Calculated properties

| compound | system | theory | remark | activation barrier relative to the adsorbed state [eV] | transition-state energy relative to the separated reactants [eV] | reverse activation barrier relative to the adsorbed products [eV] |
|---|---|---|---|---|---|---|
| α-quartz SiO2(10-10) with 7.6 vicinal silanols per nm² | etch step (*O)3SiF + HF(g) + H2O(g) → (*O)2SiF2 + *OH + H2O(g) (HF breaking the Si-O back bond, with H2O as the proton's relay), cell area 1.31 nm² | HSE06-D3(BJ)//r2SCAN+rVV10 | r2SCAN+rVV10 missed its lab check on barriers; a higher saddle may lie on the way; a lower path may exist; the reference surface relaxed to a lower form | 1.90 | 0.54 | 0.79 |